First-principles data

Ba3Si6N2O12 (space group No. 147), +2% strain along the [1-100] axis, no transverse cell relaxation
functional: GGA-PBEsol
remark: doubtful
hole mass (harmonic mean over directions): 1.842 m_e

Li3AgO3 (space group No. 136)
functional: r²SCAN
hole mass (harmonic mean over directions): 1.770 m_e

2H-SiC (space group P63mc), +1.2% biaxial strain in the (10-10) plane
functional: GGA-PBE
hole mass (harmonic mean over directions): 0.670 m_e
measured: unstrained SiC (4H, P63mc): hole mass = 1 m_e (density-of-states)

CsCNTe (space group Pnma)
functional: PBE+D3(BJ)
hole mass (harmonic mean over directions): 1.603 m_e

In3SbS2Se4 (space group No. 8)
functional: PBE+D3(BJ)
hole mass (harmonic mean over directions): 0.550 m_e

hexagonal boron nitride, -2% isotropic strain within the (0001) plane
functional: non-SCC DFTB+LJ (tight binding)
remark: doubtful
hole mass (harmonic mean over directions): 0.876 m_e

YGaN2 (space group No. 166)
functional: r²SCAN
hole mass (harmonic mean over directions): 0.718 m_e

Zn4Sn2SiGeN8 (space group No. 1)
functional: GGA-PBE
hole mass (harmonic mean over directions): 0.425 m_e

MgCdZn2O4 (space group No. 160), +0.75% isotropic strain within the (0001) plane
functional: GGA-PBE
hole mass (harmonic mean over directions): 0.580 m_e
energy relative to the unstrained cell: 0.789 meV/atom
mean in-plane stress, positive in tension: 1.412 GPa

Zn2Hg2S3Se (space group No. 25), -0.8% [100] uniaxial strain
functional: GGA-PBE
remark: doubtful: the gap is so narrow that the bands may be inverted
hole mass (harmonic mean over directions): 0.104 m_e

zirconium disulfide (ZrS2) (space group No. 14), +1.6% (010) biaxial strain, out-of-plane dimension fixed
functional: GGA-PBEsol
hole mass (harmonic mean over directions): 0.474 m_e
energy relative to the unstrained cell: 3.703 meV/atom
mean in-plane stress, positive in tension: 2.224 GPa

ordered GaSe0.5S0.5, sheet
functional: PW91
remark: doubtful
hole mass (harmonic mean over directions): 2.230 m_e

ordered Ge0.5Si0.5O2 (space group No. 65)
functional: PBE+U
hole mass (harmonic mean over directions): 1.326 m_e

CdZnSSe (space group No. 156), +3.6% strain along the [0001] axis, no transverse cell relaxation
functional: LDA
remark: doubtful: the gap is so narrow that the bands may be inverted
hole mass (harmonic mean over directions): 0.151 m_e

ordered Mg0.5Cd0.5S (space group No. 166), +0.75% isotropic strain within the (0001) plane
functional: GGA-PBEsol
remark: doubtful
hole mass (harmonic mean over directions): 0.677 m_e

BaPbTi2O6 (space group No. 107)
functional: optB86b-vdW
remark: doubtful
hole mass (harmonic mean over directions): 1.525 m_e

In2AlP3 (space group No. 156)
functional: GGA-PBE
hole mass (harmonic mean over directions): 0.215 m_e

ordered Sc0.75In0.25N (space group No. 221), -0.8% isotropic strain within the (001) plane
functional: mBJ
hole mass (harmonic mean over directions): 0.595 m_e

spinel tin nitride
functional: GGA-PBEsol
remark: doubtful
hole mass (harmonic mean over directions): 0.817 m_e

Ge2SiN4 (space group Pm), +2.4% shear strain between [001] and [010]
functional: GGA-PBEsol
remark: doubtful
hole mass (harmonic mean over directions): 5.697 m_e

ilmenite-type magnesium metasilicate
functional: GGA-PBE
remark: doubtful
hole mass (harmonic mean over directions): 2.392 m_e

Ba2ZrTiO6 (space group No. 123)
functional: r²SCAN
remark: doubtful
hole mass (harmonic mean over directions): 1.304 m_e

CdZn2Te3 (space group No. 156), +1% [1-100] uniaxial strain
functional: GGA-PBE
hole mass (harmonic mean over directions): 0.169 m_e
energy relative to the unstrained cell: 0.479 meV/atom
uniaxial stress, positive in tension: 0.491 GPa

Pb4Zr2Sb2O13 (space group Imm2)
functional: GGA-PBEsol
hole mass (harmonic mean over directions): 0.888 m_e